DFT results

formula, symmetry, system, theory, remark, specific surface energy [J/m²]
Lu2ZrO5, Cmcm, "(001) facet, film thickness 10.7 Å", SevenNet-l3i5 (machine-learned potential), -, 1.28
orthorhombic calcium metaplumbate, -, "(001) facet, film thickness 8.5 Å", MS0, doubtful: it includes the strain energy of another functional's geometry, 0.92
SnS, P4/nmm, "(001) surface, 23.0 Å film", HSE06, doubtful: it includes the strain energy of another functional's geometry, -0.14
PtPd2Au, C2/m, "(11-20) facet, film thickness 8.3 Å", PBEsol, -, 1.92
Pd4Te, P-421c, "(101) facet, film thickness 7.9 Å", r2SCAN+SOC, doubtful: it includes the strain energy of another functional's geometry, 1.12
ordered Hf1.5Zr0.5Pd, P4mm, "(110) facet, film thickness 6.9 Å", SCAN+rVV10, doubtful: it includes the strain energy of another functional's geometry, 2.12
BaThSb2, R-3m, "(11-20) facet, film thickness 4.6 Å", PBEsol, -, 0.74
Zr2Co2Al, P4/mbm, "(100) facet, film thickness 13.7 Å", LDA, doubtful: it includes the strain energy of another functional's geometry, 2.33